Task: estimate the PBEsol result for tetragonal ZnPt$_{3}$ [I4/mmm, tetragonal].
Answer: ρλ along the c-axis 13.96 10⁻¹⁶ Ω m²

Q: What does r2SCAN give for tetragonal Sn$_{3}$In [I4/mmm, tetragonal]?
A: The ρλ along the c-axis is 6.579 10⁻¹⁶ Ω m².